Computed values

compound & symmetry & case & theory & remark & magnetic ions' share of the states at the poorer edge of that gap [%] \\
\hline
F5 Mg1 Mn1 & C2/c, no. 15 & double counting: following, bands: pbesol, kelvin: 600 & PBEsol+DMFT at 600 K & - & 81 \\
Dy3 Ga1 Ni1 Se7 & P6_3, no. 173 & - & r2SCAN+DMFT at 600 K & 4f levels left out & 19 \\
Ba1 Fe2 O14 P4 & P-1, no. 2 & - & PBEsol+DMFT at 600 K & - & 48 \\
Mn3 Ni2 O8 & C2/m, no. 12 & - & PBEsol+DMFT at 600 K & - & 39 \\